Calculated properties

S on As's site next to Zn on Ga's site in zinc-blende GaAs in F-43m (charge 0, atom: S with 3 Ga at 2.44 Å and 1 Zn at 2.50 Å, part of the defect) was studied in r²SCAN ΔSCF (remark: such values missed their lab check, which had only other elements; one k-point can split like atoms by about 0.3 eV), where its S 2p binding energy minus that of sulfur substituting for arsenic in charge state +1 equals -0.37 eV, its initial-state S 2p binding-energy shift with respect to the S_As defect with charge +1 equals -0.44 eV and its final-state contribution to the S 2p core-level shift relative to S on the As site in charge state +1 equals 0.07 eV. Within HSE06 ΔSCF on r²SCAN geometries, the S-Cd pair (S_N–Cd_Ga) in GaN (charge 0, atom: S with 3 Ga at 2.22 to 2.23 Å and 1 Cd at 2.42 Å, part of the defect) (remark: such values missed their lab check, which had only other elements) is found to have a S 2p binding energy minus that of sulfur substituting for nitrogen in charge state +1 of -0.75 eV.